{"compound": "carbon disulphide", "space_group": "Cmce", "method": "r²SCAN+rVV10 shifted to the HSE06 gap", "photon energy at which the direct absorption coefficient reaches 1 μm⁻¹ [eV]": 3.92, "calculated blueshift of the absorption onset from the bandgap [eV]": 0.07, "photon energy at which the direct absorption coefficient reaches 10 μm⁻¹ [eV]": 4.05, "direct optical absorption coefficient α at λ = 589 nm [per μm]": 0.00, "ideal solar cell efficiency for a 0.5 μm thick absorber with direct absorption only [%]": 0.1}